Simulation summary

According to DFT (r2SCAN), the (0 1 0) face of K2Ni3S4 (potassium nickel sulfide) (space group Fddd, no. 70) (film thickness 5.0 Å) has a calculated band-gap energy of 0.33 eV. According to HSE06+D3(BJ), the In_Sn defect (site 1 of 2) in ZrSn3Se8 (zirconium tin selenide) (space group P2/m, no. 10) (site fraction 1/9) has an average DOS within approximately ±0.4 eV of the Fermi level of 0.367 states/eV per atom. According to hybrid DFT (HSE06), MgYAl (space group P-62m) (remark: doubtful: it includes the strain energy of another functional's geometry) has a formation energy of -0.40 eV per atom. According to HSEsol, the (0 0 1) face of CsAlSe2 (cesium aluminum selenide) (space group C2/c, no. 15) (film thickness 11.1 Å) (remark: doubtful: it includes the strain energy of another functional's geometry) has a surface energy σ of 0.46 J/m^2. At the DFT (LDA) level, TiTaSb (space group I4/mmm) (remark: doubtful: it includes the strain energy of another functional's geometry) shows a formation energy of -0.35 eV per atom. At the PET-MAD-S 1.6 (machine-learned potential) level, intermetallic Rh4Al (space group I4/m, no. 87) shows a bulk modulus of 221 GPa. According to EV93, the (1 0 1) face of iridium oxide (IrO2) (space group P42/mnm, no. 136) (film thickness 7.7 Å) has an electron work function of 4.60 eV. At the BLYP+D3(BJ) level, the (1 0 0) face of RbCa2Cl5 (rubidium calcium chloride) (space group Immm, no. 71) (film thickness 6.3 Å) shows an ionization energy of 5.86 eV. According to PBEsol+SOC, La3Cr2N6 (lanthanum chromium nitride) (space group I4/mmm, no. 139) (remark: doubtful) has a maximum local spin moment of 0.073 Bohr magnetons. According to DFT (r2SCAN), the Se_I defect (site 2 of 2) in Cs4AgI3 (cesium silver iodide) (space group Cmmm, no. 65) (site fraction 1/12) has a ΔE_sub of 2.39 eV. At the MN12-SX level, FeSi2 (space group Cmce) shows a calculated largest gap near E_F of 1.718 eV and a calculated HOMO-LUMO energy gap ΔE_HL of 1.718 eV. Experiment gives it a band gap of 0.88 eV (thermal gap, extrapolated to 0 K, intrinsic resistivity). According to hybrid DFT (HSE06), the (001) surface of RuNi5 (space group Pmmn) (10.0 Å film) (remark: doubtful: it includes the strain energy of another functional's geometry) has a surface energy σ of 2.15 J/m^2. According to DFT (r2SCAN), the intermetallic CoPt2Ni(1 1 0) surface (space group Pmm2, no. 25) (film thickness 8.6 Å) has an average DOS within approximately ±0.2 eV of the Fermi level of 0.884 states/eV per atom, a DOS spin polarization near E_F of -62.53 % and a maximum local spin moment of 2.222 Bohr magnetons. According to MACE-MPA-0 (machine-learned potential), Ag2CdAlTe4 (silver cadmium aluminum telluride) (space group C2, no. 5) has an atomic volume of 33.5 A^3/atom. According to DFT (r2SCAN), the (11-20) surface of KNCO (space group R3m) (10.4 Å film) has a surface energy σ of 0.19 J/m^2. According to r2SCAN+D3(BJ), ZrCu5Al7 (space group C2) has an average DOS within approximately ±0.4 eV of the Fermi level of 0.244 states/eV per atom.